DFT results

When Sc8BiSbTe6 (space group Immm) is calculated with GAM (remark: doubtful: it includes the strain energy of another functional's geometry), the energy relative to the composition-weighted average of Sc₄SbTe₃ and Sc₄BiTe₃ in their Cmmm forms is 0.133 meV atom⁻¹.